DFT results

GdPtF7 (space group P21/c) by r²SCAN → C11 98.7 GPa, C12 29.2 GPa, C13 47.2 GPa, C22 62.8 GPa, C23 43.5 GPa, C33 96.6 GPa
BaAg₂NiF₆ (space group P2₁/c) by r2SCAN+U → C44 20.2 GPa, C55 10.3 GPa, C66 17.6 GPa, C15 3.0 GPa, C25 12.6 GPa, C35 -10.3 GPa
Mn₄Co₃ (space group R3̄) by r²SCAN → C15 20.5 GPa
VCr3Rh4 (space group I4/mmm) by r²SCAN → C11 260 GPa, C12 140 GPa, C13 162 GPa, C33 288 GPa, C44 136 GPa, C66 138 GPa
HfZr₅Si₄ (space group P4/m) by r²SCAN → C11 292 GPa, C12 60.7 GPa, C13 90.6 GPa, C33 202 GPa, C44 114 GPa, C66 89.8 GPa
TiFe₄Al (space group F4̄3m) by r²SCAN → C11 253 GPa, C12 106 GPa, C44 106 GPa
VP₅O₁₅ (space group P2₁/m) by r2SCAN+rVV10 → C11 66.4 GPa, C12 23.4 GPa, C13 4.1 GPa, C22 99.4 GPa, C23 13.6 GPa, C33 34.3 GPa
La₄Ir₃Ga (space group Pmm2) by r²SCAN → C44 29.7 GPa, C55 12.5 GPa, C66 21.1 GPa
CaLaAuTe₃ (space group Cmcm) by r2SCAN+rVV10 → C11 85.4 GPa, C12 30.0 GPa, C13 18.5 GPa, C22 65.0 GPa, C23 32.0 GPa, C33 67.4 GPa
Y5Zn2Te (space group I4/mcm) by r²SCAN → C11 100 GPa, C12 26.2 GPa, C13 40.1 GPa, C33 91.1 GPa, C44 39.3 GPa, C66 28.6 GPa
Co₃Ir₅ (space group C2/c) by r²SCAN → C11 475 GPa, C12 195 GPa, C13 208 GPa, C22 483 GPa, C23 213 GPa, C33 467 GPa
MgPt₅ (space group Cmmm) by r²SCAN → C11 313 GPa, C12 170 GPa, C13 192 GPa, C22 311 GPa, C23 188 GPa, C33 312 GPa
Sr5Ga2 (space group C2/c) by r²SCAN → C46 -0.2 GPa
SrZnBiSb (space group I4/mmm) by r2SCAN+rVV10 → C11 88.3 GPa, C12 41.2 GPa, C13 22.5 GPa, C33 52.8 GPa, C44 22.1 GPa, C66 39.4 GPa
YMg₄Au₅ (space group P4/mmm) by r²SCAN → C11 111 GPa, C12 77.9 GPa, C13 77.4 GPa, C33 126 GPa, C44 49.4 GPa, C66 52.4 GPa
CoVO₃ (space group P1̄) by r2SCAN+U → C45 2.5 GPa, C46 -0.5 GPa, C56 -4.8 GPa
Ag4Ni3Sb2O10 (space group C2/m) by r2SCAN+U → C46 0.9 GPa
BaZn(SeO₄)₂ (space group R3̄) by r²SCAN → C11 112 GPa, C12 39.3 GPa, C13 36.2 GPa, C33 61.6 GPa, C44 32.2 GPa, C14 10.3 GPa
La4ScIn5 (space group P4/mmm) by r²SCAN → C11 66.8 GPa, C12 43.2 GPa, C13 48.1 GPa, C33 72.7 GPa, C44 40.0 GPa, C66 45.1 GPa
Ca2ScZrO6 (space group P21/c) by r²SCAN → C44 59.7 GPa, C55 50.1 GPa, C66 73.2 GPa, C15 0.5 GPa, C25 5.1 GPa, C35 -1.1 GPa
Y2PdAu (space group P21/m) by r²SCAN → C46 -0.9 GPa
PtAu2Al6 (space group Immm) by r²SCAN → C11 190 GPa, C12 101 GPa, C13 81.0 GPa, C22 167 GPa, C23 104 GPa, C33 189 GPa
BaRh₂Ga₂ (space group Fddd) by r²SCAN → C44 36.2 GPa, C55 33.0 GPa, C66 27.1 GPa
zirconium thallium carbide MAX phase by r²SCAN → C11 263 GPa, C12 68.5 GPa, C13 61.0 GPa, C33 226 GPa, C44 66.9 GPa